Computed values

When tetragonal calcium titanium nitride CaTiN2 [No. 129] is calculated with HSE, the calculated band gap is 1.9 eV. We ran r2SCAN+rVV10 on hexagonal potassium nickel phosphide K2NiP [No. 187] and found that its net magnetic moment is 0.0 μB/atom.